## GaAl3O6 (P21), interstitial F
r2SCAN, against HSE06's band edges results
donor level below the CBM: 3.33 eV
acceptor charge transition level referenced to the VBM: 3.01 eV
deepest defect level measured from the nearest band edge: 3.01 eV

## Ga8CuLi7Te16 (P-4), hydrogen interstitial defect
r2SCAN, against HSE06's band edges results
donor level below the CBM: 1.03 eV
acceptor charge transition level referenced to the VBM: 1.09 eV
deepest defect level measured from the nearest band edge: 1.03 eV
formation energy of H_i⁺ at the VBM: 0.80 eV